compound	symmetry	system	method	result
Cu2PbNP	No. 123	P = 6 GPa	GGA-PBE	density of states within about 0.2 eV of the Fermi level 0.566 states/eV per atom
Hg2SSe	No. 166	with the lattice vectors of Cd2SSe	RPBE	density of states within about 0.2 eV of the Fermi level 0.476 states/eV per atom; mean Fermi velocity 5.187 10⁵ m/s
hexagonal Ni2In	No. 194	-	rev-vdW-DF2	density of states within about 0.2 eV of the Fermi level 0.679 states/eV per atom
TiCoNiSi6	No. 156	-	GGA-PBE	density of states within about 0.2 eV of the Fermi level 0.260 states/eV per atom
MnFe2Ni3	No. 123	-0.5% (001) biaxial strain	GGA-PBE	density of states within about 0.2 eV of the Fermi level 1.033 states/eV per atom; spin polarisation near the Fermi level 15.49 %; largest spin moment on one atom 2.641 μB; energy relative to the unstrained cell 0.368 meV/atom; mean in-plane stress, positive in tension -1.194 GPa
Ti4CdSnC2	No. 187	-	GGA-PBE	density of states within about 0.2 eV of the Fermi level 0.391 states/eV per atom
FeNiB2	No. 38	+1% axial strain in the [010] direction	r²SCAN	density of states within about 0.2 eV of the Fermi level 0.263 states/eV per atom; mean Fermi velocity 4.609 10⁵ m/s; spin polarisation near the Fermi level 17.50 %; largest spin moment on one atom 1.487 μB
ZrPt3Si3Ge	Pm	-	GGA-PBE	density of states within about 0.2 eV of the Fermi level 0.444 states/eV per atom
KRbCr2O3	No. 166	-	GGA-PBEsol	density of states within about 0.2 eV of the Fermi level 0.769 states/eV per atom; spin polarisation near the Fermi level 55.70 %; largest spin moment on one atom 2.996 μB
L12 NbRh3	-	-	r²SCAN	density of states within about 0.2 eV of the Fermi level 0.517 states/eV per atom; mean Fermi velocity 5.658 10⁵ m/s
hcp Y	No. 194	P = 3 GPa	GGA-PBE	density of states within about 0.2 eV of the Fermi level 1.930 states/eV per atom
MoGeC2	No. 156	+4.5% axial strain along [0001] at fixed cross-section	GGA-PBEsol	density of states within about 0.2 eV of the Fermi level 0.442 states/eV per atom; energy relative to the unstrained cell 30.06 meV/atom; uniaxial stress, positive in tension 16.71 GPa
LaRu2As2	I4/mmm	-	GGA-PBEsol	density of states within about 0.2 eV of the Fermi level 0.494 states/eV per atom; Drude plasma energy (mean over directions) 3.752 eV; Drude plasma energy (in the basal plane) 2.718 eV; Drude plasma energy (along c) 5.240 eV; resistivity times mean free path, ρλ (mean over directions) 17.92 10⁻¹⁶ Ω m²; resistivity times mean free path, ρλ (in the basal plane) 31.47 10⁻¹⁶ Ω m²
CaCo2Ge2	No. 139	-	GGA-PBE	density of states within about 0.2 eV of the Fermi level 0.472 states/eV per atom
ZrTaNb2N4	P3m1	-	LDA (VWN)	density of states within about 0.2 eV of the Fermi level 0.210 states/eV per atom
Fe2PtNi	No. 25	-0.5% (010) biaxial strain	GGA-PBEsol	density of states within about 0.2 eV of the Fermi level 0.881 states/eV per atom; mean Fermi velocity 2.989 10⁵ m/s; spin polarisation near the Fermi level -47.44 %; largest spin moment on one atom 2.649 μB; energy relative to the unstrained cell 0.947 meV/atom; mean in-plane stress, positive in tension -2.241 GPa